Relaxed structures from a DFT study of CoCp(CO)2 adsorbed on Si-terminated CoSi2(111) precovered with 8.1 H per nm²

They can include metastable forms and reference structures, such as a clean host or a free molecule. Learned potentials proposed many of the starting structures, and made any amorphous part.

A slab (C7Co49H17O2Si96), relaxed in rev-vdW-DF2 with the first 72 atoms held:
171
Lattice="13.1029 0 0 -6.5515 11.3475 0 0 0 30" pbc="T T F"
Si 4.368 0 6
Si 10.919 0 6
Si 1.092 1.891 6
Si 7.643 1.891 6
Si -2.184 3.783 6
Si 4.368 3.783 6
Si 1.092 5.674 6
Si 7.643 5.674 6
Si -2.184 7.565 6
Si 4.368 7.565 6
Si -5.46 9.456 6
Si 1.092 9.456 6
Co 2.184 0 6.772
Co 8.735 0 6.772
Co -1.092 1.891 6.772
Co 5.46 1.891 6.772
Co 2.184 3.783 6.772
Co 8.735 3.783 6.772
Co -1.092 5.674 6.772
Co 5.459 5.674 6.772
Co -4.368 7.565 6.772
Co 2.184 7.565 6.772
Co -1.092 9.456 6.772
Co 5.459 9.456 6.772
Si 0 0 7.544
Si 6.551 0 7.544
Si 3.276 1.891 7.544
Si 9.827 1.891 7.544
Si 0 3.783 7.544
Si 6.551 3.783 7.544
Si -3.276 5.674 7.544
Si 3.276 5.674 7.544
Si 0 7.565 7.544
Si 6.551 7.565 7.544
Si -3.276 9.456 7.544
Si 3.276 9.456 7.544
Si 2.184 0 9.088
Si 8.735 0 9.088
Si -1.092 1.891 9.088
Si 5.46 1.891 9.088
Si 2.184 3.783 9.088
Si 8.735 3.783 9.088
Si -1.092 5.674 9.088
Si 5.459 5.674 9.088
Si -4.368 7.565 9.088
Si 2.184 7.565 9.088
Si -1.092 9.456 9.088
Si 5.459 9.456 9.088
Co 0 0 9.861
Co 6.551 0 9.861
Co 3.276 1.891 9.861
Co 9.827 1.891 9.861
Co 0 3.783 9.861
Co 6.551 3.783 9.861
Co -3.276 5.674 9.861
Co 3.276 5.674 9.861
Co 0 7.565 9.861
Co 6.551 7.565 9.861
Co -3.276 9.456 9.861
Co 3.276 9.456 9.861
Si 4.368 0 10.633
Si 10.919 0 10.633
Si 1.092 1.891 10.633
Si 7.643 1.891 10.633
Si -2.184 3.783 10.633
Si 4.368 3.783 10.633
Si 1.092 5.674 10.633
Si 7.643 5.674 10.633
Si -2.184 7.565 10.633
Si 4.368 7.565 10.633
Si -5.46 9.456 10.633
Si 1.092 9.456 10.633
Si -0.006 0.009 12.165
Si 6.543 -0.001 12.166
Si 3.281 1.904 12.181
Si 9.825 1.901 12.168
Si 0.005 3.797 12.168
Si 6.546 3.782 12.181
Si -3.261 5.682 12.18
Si 3.286 5.676 12.178
Si 0.014 7.566 12.176
Si 6.556 7.566 12.174
Si -3.269 9.457 12.178
Si 3.279 9.457 12.163
Co 10.917 0.012 12.942
Co 1.091 1.899 12.936
Co 7.638 1.885 12.947
Co 7.649 5.671 12.935
Co 4.373 7.566 12.947
Co -5.46 9.47 12.932
Co 1.09 9.46 12.946
Co 4.365 0.005 12.961
Co -2.176 3.786 12.958
Co 4.371 3.801 12.989
Co 1.108 5.684 12.958
Co -2.161 7.572 12.957
Si 2.179 0.003 13.709
Si -1.091 1.902 13.715
Si 5.449 1.9 13.733
Si 2.183 3.792 13.718
Si 8.735 3.789 13.699
Si -1.078 5.683 13.727
Si 5.481 5.69 13.744
Si -4.358 7.563 13.686
Si 2.202 7.572 13.726
Si -1.094 9.46 13.733
Si 5.466 9.456 13.71
Si 2.184 11.345 13.708
Si 1.083 1.877 15.194
Si 7.652 1.86 15.207
Si 10.888 3.792 15.24
Si 1.136 5.694 15.249
Si 7.675 5.687 15.244
Si 4.381 7.543 15.226
Si 1.083 9.447 15.206
Si 7.655 9.418 15.204
Si -2.206 11.338 15.236
Si 4.363 11.329 15.187
Si 4.344 3.861 15.303
Si -2.181 7.564 15.272
Co 8.696 3.749 16.036
Co -4.34 7.528 15.976
Co 2.191 0.017 16.08
Co 5.459 1.91 16.122
Co 12.003 1.881 16.117
Co 2.152 3.762 16.082
Co -1.076 5.675 16.079
Co 5.503 5.737 16.115
Co 2.185 7.582 16.098
Co 5.461 9.448 16.078
Co -1.089 9.483 16.126
Co 2.182 11.327 16.125
Si 6.561 0.015 16.622
Si 3.279 1.907 16.585
Si 9.817 1.888 16.592
Si -0.024 3.773 16.587
Si 6.53 3.825 16.58
Si -0.011 7.565 16.602
Si 3.292 9.446 16.596
Si 6.557 11.324 16.573
Si -3.323 9.388 16.749
Si 3.291 5.654 16.849
Si 9.797 5.668 16.817
Si 6.733 7.657 16.864
H 1.42 0.031 17.501
H -0.69 1.234 17.527
H 9.057 3.091 17.476
H 1.426 3.811 17.516
H -0.681 5.064 17.515
H 2.595 8.193 17.528
H 4.743 9.443 17.509
H 2.551 10.682 17.539
H 5.803 1.242 17.55
H 5.821 6.354 17.559
H -0.791 10.156 17.558
H 3.273 5.641 18.355
Co -4.558 8.338 18.485
C 9.757 5.456 18.756
H -2.489 4.79 18.972
H 8.035 3.993 19.122
C -3.598 9.656 19.097
C 6.995 8.774 19.166
C 8.475 4.963 19.341
C -3.19 6.823 19.356
H -2.218 7.312 19.423
O -3.054 10.498 19.696
O 6.076 9.111 19.799
C 7.94 5.899 20.16
C 8.818 7.066 20.207
H 6.996 5.818 20.699
H -4.298 7.786 21.025

A slab (C7Co49H17O2Si96), relaxed in rev-vdW-DF2 with the first 72 atoms held:
171
Lattice="13.1029 0 0 -6.5515 11.3475 0 0 0 30" pbc="T T F"
Si 4.368 0 6
Si 10.919 0 6
Si 1.092 1.891 6
Si 7.643 1.891 6
Si -2.184 3.783 6
Si 4.368 3.783 6
Si 1.092 5.674 6
Si 7.643 5.674 6
Si -2.184 7.565 6
Si 4.368 7.565 6
Si -5.46 9.456 6
Si 1.092 9.456 6
Co 2.184 0 6.772
Co 8.735 0 6.772
Co -1.092 1.891 6.772
Co 5.46 1.891 6.772
Co 2.184 3.783 6.772
Co 8.735 3.783 6.772
Co -1.092 5.674 6.772
Co 5.459 5.674 6.772
Co -4.368 7.565 6.772
Co 2.184 7.565 6.772
Co -1.092 9.456 6.772
Co 5.459 9.456 6.772
Si 0 0 7.544
Si 6.551 0 7.544
Si 3.276 1.891 7.544
Si 9.827 1.891 7.544
Si 0 3.783 7.544
Si 6.551 3.783 7.544
Si -3.276 5.674 7.544
Si 3.276 5.674 7.544
Si 0 7.565 7.544
Si 6.551 7.565 7.544
Si -3.276 9.456 7.544
Si 3.276 9.456 7.544
Si 2.184 0 9.088
Si 8.735 0 9.088
Si -1.092 1.891 9.088
Si 5.46 1.891 9.088
Si 2.184 3.783 9.088
Si 8.735 3.783 9.088
Si -1.092 5.674 9.088
Si 5.459 5.674 9.088
Si -4.368 7.565 9.088
Si 2.184 7.565 9.088
Si -1.092 9.456 9.088
Si 5.459 9.456 9.088
Co 0 0 9.861
Co 6.551 0 9.861
Co 3.276 1.891 9.861
Co 9.827 1.891 9.861
Co 0 3.783 9.861
Co 6.551 3.783 9.861
Co -3.276 5.674 9.861
Co 3.276 5.674 9.861
Co 0 7.565 9.861
Co 6.551 7.565 9.861
Co -3.276 9.456 9.861
Co 3.276 9.456 9.861
Si 4.368 0 10.633
Si 10.919 0 10.633
Si 1.092 1.891 10.633
Si 7.643 1.891 10.633
Si -2.184 3.783 10.633
Si 4.368 3.783 10.633
Si 1.092 5.674 10.633
Si 7.643 5.674 10.633
Si -2.184 7.565 10.633
Si 4.368 7.565 10.633
Si -5.46 9.456 10.633
Si 1.092 9.456 10.633
Si 13.096 0.006 12.174
Si 3.279 1.899 12.17
Si 9.825 1.897 12.164
Si 0.005 3.794 12.172
Si 6.55 3.78 12.178
Si -3.264 5.678 12.179
Si 3.286 5.673 12.179
Si 0.011 7.566 12.165
Si 6.551 7.562 12.17
Si -3.274 9.455 12.178
Si 3.28 9.458 12.177
Si -0.009 11.343 12.17
Co 1.081 1.9 12.94
Co 7.628 1.878 12.945
Co 7.654 5.668 12.938
Co -2.172 7.569 12.948
Co -5.463 9.466 12.936
Co 1.093 9.467 12.948
Co 10.92 0.004 12.958
Co -2.171 3.791 12.956
Co 4.378 3.798 12.978
Co 1.107 5.674 12.955
Co 4.366 7.563 12.957
Co -2.18 11.345 12.96
Si 2.179 0.003 13.697
Si 8.737 0 13.712
Si -1.096 1.902 13.72
Si 5.445 1.898 13.733
Si 2.192 3.785 13.713
Si 8.739 3.781 13.684
Si -1.079 5.686 13.722
Si 5.485 5.691 13.735
Si -4.365 7.565 13.695
Si 2.19 7.569 13.717
Si 5.467 9.447 13.717
Si -1.094 9.451 13.727
Si 1.058 1.895 15.202
Si 7.591 1.858 15.204
Si -2.18 3.84 15.236
Si 1.148 5.646 15.239
Si 7.708 5.652 15.241
Si 4.335 7.528 15.248
Si -2.22 7.554 15.234
Si -5.435 9.445 15.22
Si 1.085 9.479 15.214
Si -2.187 11.306 15.232
Si 4.383 11.302 15.218
Si 4.383 3.877 15.268
Co 2.18 0.032 16.047
Co 8.734 3.695 16.008
Co 8.742 7.528 15.999
Co 5.446 1.901 16.141
Co 12.011 1.877 16.13
Co 2.192 3.758 16.079
Co -1.066 5.69 16.085
Co 5.539 5.746 16.103
Co 2.15 7.581 16.075
Co 5.454 9.417 16.094
Co -1.107 9.454 16.119
Co 2.177 11.331 16.133
Si 3.258 1.888 16.604
Si 9.831 1.865 16.582
Si 0.008 3.786 16.589
Si 6.563 3.809 16.569
Si -0.006 7.573 16.596
Si 3.277 9.438 16.596
Si -0.016 11.342 16.626
Si 6.558 11.314 16.584
Si -3.349 9.411 16.732
Si 9.79 5.637 16.798
Si 3.303 5.691 16.815
Si 6.767 7.644 16.971
H 2.531 0.649 17.503
H 9.109 0.662 17.538
H 11.228 1.9 17.541
H 2.528 3.129 17.52
H 9.078 3.076 17.458
H -0.722 6.319 17.524
H 1.439 7.562 17.516
H 5.519 8.743 17.497
H -0.733 8.79 17.54
H 4.662 1.879 17.552
H 5.85 6.355 17.571
H 3.311 5.678 18.322
Co -4.47 8.383 18.53
C 9.74 5.442 18.734
H -2.519 4.76 18.956
H 7.985 4.012 19.073
C -3.375 9.606 19.101
C 8.443 4.97 19.307
C 7.19 9.042 19.267
C -3.18 6.799 19.356
H -2.191 7.242 19.462
O -2.749 10.413 19.666
O 6.343 9.528 19.899
C 7.924 5.908 20.134
C 8.831 7.05 20.211
H 6.978 5.837 20.671
H -4.265 7.743 21.052

A slab (C7Co49H17O2Si96), relaxed in rev-vdW-DF2 with the first 72 atoms held:
171
Lattice="13.1029 0 0 -6.5515 11.3475 0 0 0 30" pbc="T T F"
Si 4.368 0 6
Si 10.919 0 6
Si 1.092 1.891 6
Si 7.643 1.891 6
Si -2.184 3.783 6
Si 4.368 3.783 6
Si 1.092 5.674 6
Si 7.643 5.674 6
Si -2.184 7.565 6
Si 4.368 7.565 6
Si -5.46 9.456 6
Si 1.092 9.456 6
Co 2.184 0 6.772
Co 8.735 0 6.772
Co -1.092 1.891 6.772
Co 5.46 1.891 6.772
Co 2.184 3.783 6.772
Co 8.735 3.783 6.772
Co -1.092 5.674 6.772
Co 5.459 5.674 6.772
Co -4.368 7.565 6.772
Co 2.184 7.565 6.772
Co -1.092 9.456 6.772
Co 5.459 9.456 6.772
Si 0 0 7.544
Si 6.551 0 7.544
Si 3.276 1.891 7.544
Si 9.827 1.891 7.544
Si 0 3.783 7.544
Si 6.551 3.783 7.544
Si -3.276 5.674 7.544
Si 3.276 5.674 7.544
Si 0 7.565 7.544
Si 6.551 7.565 7.544
Si -3.276 9.456 7.544
Si 3.276 9.456 7.544
Si 2.184 0 9.088
Si 8.735 0 9.088
Si -1.092 1.891 9.088
Si 5.46 1.891 9.088
Si 2.184 3.783 9.088
Si 8.735 3.783 9.088
Si -1.092 5.674 9.088
Si 5.459 5.674 9.088
Si -4.368 7.565 9.088
Si 2.184 7.565 9.088
Si -1.092 9.456 9.088
Si 5.459 9.456 9.088
Co 0 0 9.861
Co 6.551 0 9.861
Co 3.276 1.891 9.861
Co 9.827 1.891 9.861
Co 0 3.783 9.861
Co 6.551 3.783 9.861
Co -3.276 5.674 9.861
Co 3.276 5.674 9.861
Co 0 7.565 9.861
Co 6.551 7.565 9.861
Co -3.276 9.456 9.861
Co 3.276 9.456 9.861
Si 4.368 0 10.633
Si 10.919 0 10.633
Si 1.092 1.891 10.633
Si 7.643 1.891 10.633
Si -2.184 3.783 10.633
Si 4.368 3.783 10.633
Si 1.092 5.674 10.633
Si 7.643 5.674 10.633
Si -2.184 7.565 10.633
Si 4.368 7.565 10.633
Si -5.46 9.456 10.633
Si 1.092 9.456 10.633
Si 13.096 0.007 12.174
Si 3.283 1.899 12.176
Si 9.826 1.9 12.163
Si 0.009 3.796 12.161
Si 6.55 3.78 12.17
Si -3.262 5.681 12.177
Si 3.292 5.678 12.177
Si 0.015 7.57 12.174
Si 6.557 7.562 12.178
Si -3.271 9.458 12.179
Si 3.279 9.459 12.172
Si -0.009 11.346 12.171
Co 1.091 1.898 12.934
Co 7.638 1.881 12.938
Co -2.173 3.788 12.947
Co 1.115 5.686 12.949
Co 7.654 5.668 12.938
Co -5.465 9.467 12.941
Co 4.373 0.002 12.97
Co 10.919 0.015 12.956
Co 4.375 3.797 12.971
Co -2.163 7.57 12.952
Co 4.375 7.564 12.959
Co 1.087 9.47 12.958
Si 2.179 0.002 13.702
Si 8.735 0.005 13.716
Si -1.088 1.908 13.72
Si 5.453 1.902 13.733
Si 2.189 3.789 13.71
Si 8.737 3.782 13.693
Si -1.073 5.681 13.715
Si 5.484 5.689 13.741
Si -4.358 7.566 13.689
Si 2.199 7.578 13.722
Si -1.1 9.454 13.741
Si 5.464 9.453 13.718
Si 10.921 0 15.209
Si 1.089 1.887 15.193
Si 7.633 1.855 15.196
Si -2.204 3.818 15.215
Si 1.167 5.681 15.226
Si 7.705 5.683 15.239
Si 7.637 9.432 15.237
Si 1.054 9.469 15.228
Si 4.351 3.863 15.258
Si -2.188 7.517 15.256
Si 4.367 7.52 15.258
Si -2.194 11.345 15.255
Co 8.712 3.721 16.03
Co -4.331 7.533 15.98
Co 2.16 0.018 16.051
Co 5.458 1.917 16.131
Co 11.999 1.883 16.135
Co 2.179 3.757 16.08
Co -1.048 5.654 16.065
Co 5.517 5.729 16.11
Co 2.156 7.587 16.085
Co 5.425 9.444 16.072
Co -1.141 9.469 16.142
Co 2.157 11.326 16.139
Si 3.275 1.886 16.599
Si 9.829 1.868 16.584
Si 0.015 3.777 16.581
Si 6.562 3.825 16.572
Si -0.016 7.565 16.588
Si 3.252 9.455 16.604
Si -0.042 11.345 16.628
Si 6.547 11.311 16.577
Si 3.292 5.687 16.828
Si 9.803 5.658 16.801
Si 6.707 7.635 16.827
Si -3.375 9.411 16.77
H 2.545 0.65 17.502
H 9.119 0.615 17.544
H -0.745 2.573 17.538
H 5.819 2.615 17.54
H 9.048 3.067 17.47
H 1.468 3.752 17.513
H -0.658 5.061 17.507
H 5.883 5.089 17.539
H 2.526 8.172 17.524
H 4.675 9.409 17.516
H -0.778 8.771 17.554
H 3.279 5.662 18.334
Co -4.636 8.325 18.491
C 9.774 5.492 18.742
H -2.451 4.859 18.973
H 8.106 3.976 19.142
C -3.735 9.688 19.09
C 6.9 8.695 19.177
C 8.514 4.963 19.349
C -3.212 6.872 19.329
H -2.252 7.385 19.387
O -3.244 10.549 19.71
O 5.963 8.976 19.81
C 7.965 5.884 20.174
C 8.805 7.081 20.201
H 7.037 5.774 20.735
H -4.313 7.794 21.026

A slab (C7Co49H17O2Si96), relaxed in rev-vdW-DF2 with the first 72 atoms held:
171
Lattice="13.1029 0 0 -6.5515 11.3475 0 0 0 30" pbc="T T F"
Si 4.368 0 6
Si 10.919 0 6
Si 1.092 1.891 6
Si 7.643 1.891 6
Si -2.184 3.783 6
Si 4.368 3.783 6
Si 1.092 5.674 6
Si 7.643 5.674 6
Si -2.184 7.565 6
Si 4.368 7.565 6
Si -5.46 9.456 6
Si 1.092 9.456 6
Co 2.184 0 6.772
Co 8.735 0 6.772
Co -1.092 1.891 6.772
Co 5.46 1.891 6.772
Co 2.184 3.783 6.772
Co 8.735 3.783 6.772
Co -1.092 5.674 6.772
Co 5.459 5.674 6.772
Co -4.368 7.565 6.772
Co 2.184 7.565 6.772
Co -1.092 9.456 6.772
Co 5.459 9.456 6.772
Si 0 0 7.544
Si 6.551 0 7.544
Si 3.276 1.891 7.544
Si 9.827 1.891 7.544
Si 0 3.783 7.544
Si 6.551 3.783 7.544
Si -3.276 5.674 7.544
Si 3.276 5.674 7.544
Si 0 7.565 7.544
Si 6.551 7.565 7.544
Si -3.276 9.456 7.544
Si 3.276 9.456 7.544
Si 2.184 0 9.088
Si 8.735 0 9.088
Si -1.092 1.891 9.088
Si 5.46 1.891 9.088
Si 2.184 3.783 9.088
Si 8.735 3.783 9.088
Si -1.092 5.674 9.088
Si 5.459 5.674 9.088
Si -4.368 7.565 9.088
Si 2.184 7.565 9.088
Si -1.092 9.456 9.088
Si 5.459 9.456 9.088
Co 0 0 9.861
Co 6.551 0 9.861
Co 3.276 1.891 9.861
Co 9.827 1.891 9.861
Co 0 3.783 9.861
Co 6.551 3.783 9.861
Co -3.276 5.674 9.861
Co 3.276 5.674 9.861
Co 0 7.565 9.861
Co 6.551 7.565 9.861
Co -3.276 9.456 9.861
Co 3.276 9.456 9.861
Si 4.368 0 10.633
Si 10.919 0 10.633
Si 1.092 1.891 10.633
Si 7.643 1.891 10.633
Si -2.184 3.783 10.633
Si 4.368 3.783 10.633
Si 1.092 5.674 10.633
Si 7.643 5.674 10.633
Si -2.184 7.565 10.633
Si 4.368 7.565 10.633
Si -5.46 9.456 10.633
Si 1.092 9.456 10.633
Si 13.097 0.007 12.174
Si 3.283 1.898 12.176
Si 9.826 1.9 12.163
Si 0.009 3.796 12.161
Si 6.551 3.78 12.17
Si -3.262 5.68 12.177
Si 3.293 5.677 12.177
Si 0.015 7.57 12.174
Si 6.557 7.561 12.178
Si -3.271 9.458 12.179
Si 3.278 9.459 12.172
Si -0.009 11.346 12.171
Co 1.091 1.898 12.934
Co 7.638 1.88 12.939
Co -2.173 3.787 12.947
Co 1.115 5.686 12.948
Co 7.654 5.667 12.938
Co -5.465 9.466 12.94
Co 4.373 0.001 12.97
Co 10.919 0.014 12.956
Co 4.375 3.796 12.971
Co -2.163 7.569 12.952
Co 4.376 7.564 12.959
Co 1.086 9.469 12.958
Si 2.179 0.001 13.702
Si 8.735 0.004 13.716
Si -1.088 1.907 13.719
Si 5.454 1.902 13.734
Si 2.189 3.788 13.71
Si 8.738 3.781 13.693
Si -1.072 5.68 13.714
Si 5.484 5.688 13.741
Si -4.358 7.566 13.688
Si 2.199 7.578 13.722
Si -1.1 9.453 13.743
Si 5.464 9.452 13.718
Si 10.921 -0.001 15.209
Si 1.089 1.886 15.193
Si 7.633 1.854 15.196
Si -2.203 3.818 15.215
Si 1.168 5.681 15.226
Si 7.705 5.682 15.238
Si 7.638 9.431 15.237
Si 1.053 9.469 15.229
Si 4.351 3.862 15.258
Si -2.188 7.517 15.256
Si 4.367 7.519 15.258
Si -2.194 11.345 15.255
Co 8.713 3.721 16.031
Co -4.331 7.532 15.98
Co 2.161 0.017 16.051
Co 5.459 1.916 16.131
Co 12 1.882 16.135
Co 2.18 3.756 16.08
Co -1.046 5.654 16.063
Co 5.517 5.727 16.109
Co 2.156 7.586 16.085
Co 5.426 9.444 16.072
Co -1.143 9.468 16.145
Co 2.156 11.325 16.139
Si 3.275 1.885 16.598
Si 9.829 1.867 16.584
Si 0.016 3.776 16.581
Si 6.562 3.824 16.573
Si -0.016 7.564 16.588
Si 3.252 9.454 16.604
Si -0.042 11.344 16.629
Si 6.548 11.31 16.577
Si 3.292 5.686 16.828
Si 9.804 5.657 16.8
Si 6.705 7.632 16.823
Si -3.378 9.409 16.775
H 2.545 0.65 17.502
H 9.119 0.614 17.544
H -0.744 2.573 17.538
H 5.819 2.615 17.541
H 9.048 3.066 17.469
H 1.469 3.751 17.512
H -0.654 5.061 17.505
H 5.883 5.088 17.539
H 2.527 8.171 17.524
H 4.676 9.41 17.516
H -0.778 8.768 17.555
H 3.279 5.662 18.334
Co -4.648 8.312 18.49
C 9.789 5.492 18.741
H -2.429 4.867 18.967
C -3.776 9.693 19.093
H 8.138 3.962 19.156
C 6.88 8.641 19.179
C -3.205 6.874 19.324
C 8.538 4.952 19.358
H -2.251 7.397 19.373
O -3.305 10.563 19.716
O 5.937 8.894 19.814
C 7.987 5.87 20.185
C 8.815 7.075 20.203
H 7.064 5.752 20.753
H -4.305 7.791 21.025

A slab (C7Co49H17O2Si96), relaxed in rev-vdW-DF2 with the first 72 atoms held:
171
Lattice="13.1029 0 0 -6.5515 11.3475 0 0 0 30" pbc="T T F"
Si 4.368 0 6
Si 10.919 0 6
Si 1.092 1.891 6
Si 7.643 1.891 6
Si -2.184 3.783 6
Si 4.368 3.783 6
Si 1.092 5.674 6
Si 7.643 5.674 6
Si -2.184 7.565 6
Si 4.368 7.565 6
Si -5.46 9.456 6
Si 1.092 9.456 6
Co 2.184 0 6.772
Co 8.735 0 6.772
Co -1.092 1.891 6.772
Co 5.46 1.891 6.772
Co 2.184 3.783 6.772
Co 8.735 3.783 6.772
Co -1.092 5.674 6.772
Co 5.459 5.674 6.772
Co -4.368 7.565 6.772
Co 2.184 7.565 6.772
Co -1.092 9.456 6.772
Co 5.459 9.456 6.772
Si 0 0 7.544
Si 6.551 0 7.544
Si 3.276 1.891 7.544
Si 9.827 1.891 7.544
Si 0 3.783 7.544
Si 6.551 3.783 7.544
Si -3.276 5.674 7.544
Si 3.276 5.674 7.544
Si 0 7.565 7.544
Si 6.551 7.565 7.544
Si -3.276 9.456 7.544
Si 3.276 9.456 7.544
Si 2.184 0 9.088
Si 8.735 0 9.088
Si -1.092 1.891 9.088
Si 5.46 1.891 9.088
Si 2.184 3.783 9.088
Si 8.735 3.783 9.088
Si -1.092 5.674 9.088
Si 5.459 5.674 9.088
Si -4.368 7.565 9.088
Si 2.184 7.565 9.088
Si -1.092 9.456 9.088
Si 5.459 9.456 9.088
Co 0 0 9.861
Co 6.551 0 9.861
Co 3.276 1.891 9.861
Co 9.827 1.891 9.861
Co 0 3.783 9.861
Co 6.551 3.783 9.861
Co -3.276 5.674 9.861
Co 3.276 5.674 9.861
Co 0 7.565 9.861
Co 6.551 7.565 9.861
Co -3.276 9.456 9.861
Co 3.276 9.456 9.861
Si 4.368 0 10.633
Si 10.919 0 10.633
Si 1.092 1.891 10.633
Si 7.643 1.891 10.633
Si -2.184 3.783 10.633
Si 4.368 3.783 10.633
Si 1.092 5.674 10.633
Si 7.643 5.674 10.633
Si -2.184 7.565 10.633
Si 4.368 7.565 10.633
Si -5.46 9.456 10.633
Si 1.092 9.456 10.633
Si 0.002 0.005 12.166
Si 6.554 0.005 12.167
Si 3.278 1.897 12.166
Si 9.831 1.895 12.166
Si 0.003 3.787 12.159
Si 6.554 3.787 12.159
Si -3.274 5.678 12.166
Si 3.279 5.679 12.166
Si 0.003 7.569 12.167
Si 6.554 7.569 12.166
Si -3.274 9.461 12.16
Si 3.279 9.461 12.159
Co 4.372 0.01 12.96
Co 10.925 0.01 12.964
Co 1.098 1.893 12.964
Co 7.651 1.894 12.962
Co -2.186 3.788 12.962
Co 4.366 3.79 12.962
Co 1.099 5.683 12.962
Co 7.649 5.683 12.964
Co -2.179 7.567 12.959
Co 4.374 7.567 12.964
Co -5.461 9.463 12.963
Co 1.092 9.463 12.961
Si 2.19 0.004 13.709
Si 8.741 0.003 13.709
Si -1.086 1.902 13.709
Si 5.466 1.903 13.705
Si 2.183 3.79 13.71
Si 8.735 3.789 13.71
Si -1.086 5.676 13.706
Si 5.465 5.676 13.71
Si -4.361 7.575 13.709
Si 2.19 7.576 13.708
Si -1.092 9.463 13.705
Si 5.459 9.463 13.709
Si 4.383 0.029 15.219
Si 10.934 0.027 15.224
Si 1.109 1.867 15.223
Si 7.66 1.867 15.221
Si 4.337 3.784 15.221
Si 10.888 3.784 15.221
Si 1.108 5.7 15.222
Si 7.659 5.699 15.224
Si -2.168 7.538 15.218
Si 4.382 7.54 15.223
Si 1.062 9.458 15.22
Si 7.613 9.458 15.223
Co -1.088 1.901 16.132
Co 5.465 1.9 16.122
Co 2.177 3.782 16.136
Co 8.728 3.784 16.136
Co -1.087 5.668 16.124
Co 5.462 5.666 16.134
Co -4.361 7.574 16.136
Co 2.187 7.574 16.132
Co -1.101 9.457 16.123
Co 5.451 9.457 16.134
Co -4.362 11.34 16.137
Co 2.186 11.342 16.134
Si -0.001 0.005 16.61
Si 6.548 0.001 16.612
Si 3.279 1.891 16.616
Si 9.827 1.892 16.614
Si 0 3.787 16.607
Si 6.551 3.781 16.607
Si -3.274 5.676 16.616
Si 3.274 5.675 16.614
Si -0.002 7.567 16.612
Si 6.552 7.562 16.609
Si -3.272 9.457 16.608
Si 3.274 9.457 16.607
H -0.706 2.567 17.547
H 5.845 2.556 17.542
H -0.708 5.011 17.544
H 5.843 4.999 17.549
H -3.962 8.222 17.547
H 2.569 8.237 17.548
H -1.85 9.456 17.538
H 4.684 9.455 17.549
H -3.968 10.689 17.549
H 2.567 10.677 17.549
H 1.408 3.785 17.55
H 7.959 3.778 17.55
H 7.292 9.451 18.901
O 4.957 0.246 19.892
O -1.421 7.393 19.898
C -5.427 9.4 19.917
C -2.215 8.206 20.126
C -2.318 10.718 20.124
H 7.953 7.206 20.254
H 1.313 0.207 20.5
Co -3.397 9.416 20.479
C 8.019 8.223 20.635
C -5.128 10.506 20.765
C -4.645 8.6 21.963
C -4.677 10.005 22.045
H -4.317 7.914 22.739
H -4.38 10.611 22.896
